Crystal & Symmetry & lab value & Theory & Crystal density [g/cc] & Atomization energy per atom [eV atom⁻¹] \\
\hline
CdP4 & P21/c & density 3.9 g/cm³ (monoclinic) & r²SCAN & 3.79 & 3.06 \\